Relaxed structures from a DFT study of the gas-phase oxidative addition Rh(MeCp) + CH4 → RhH(MeCp)(CH3)

They can include metastable forms and fragments. Learned potentials proposed many of the starting structures.

A free molecule (7 C, 11 H and 1 Rh atoms, singlet), relaxed in ωB97X-D3(BJ):
19
pbc="F F F"
Rh -0.061 0.864 -0.725
C 1.32 2.073 0.138
H 1.073 3.059 -0.314
H 2.38 1.877 -0.076
H 1.182 2.149 1.23
C 1.141 -1.729 0.618
H 1.772 -1.949 -0.255
H 1.735 -1.138 1.33
H 0.868 -2.682 1.1
C -0.089 -0.979 0.204
C -0.913 -0.148 1.072
H -0.653 0.15 2.087
C -2.022 0.275 0.334
H -2.793 0.967 0.671
C -1.972 -0.354 -0.975
H -2.704 -0.216 -1.771
C -0.837 -1.173 -1.031
H -0.519 -1.791 -1.87
H 1.093 0.745 -1.767

The reactants' complex (7 C, 11 H and 1 Rh atoms, triplet), relaxed in ωB97X-D3(BJ):
19
pbc="F F F"
Rh -0.132 0.089 0.765
C -1.77 0.019 -2.122
H -2.441 -0.787 -1.788
H -2.269 0.98 -1.926
H -1.646 -0.078 -3.214
C -0.442 -0.056 -1.423
C 0.229 -1.251 -1.002
H -0.168 -2.263 -1.089
C 1.522 -0.893 -0.509
H 2.274 -1.582 -0.124
C 1.66 0.52 -0.619
H 2.536 1.102 -0.334
C 0.452 1.039 -1.18
H 0.256 2.083 -1.429
C -0.023 0.217 3.19
H -0.094 -0.759 2.645
H 0.159 1.11 2.54
H 0.843 0.136 3.859
H -0.946 0.374 3.761
